Simulation summary

## Fe3Pd4 [C2/m, no. 12]
r2SCAN meta-GGA results
Bader volume averaged over Fe sites: 11.2 Å3
Bader volume averaged over Pd sites: 16.0 Å3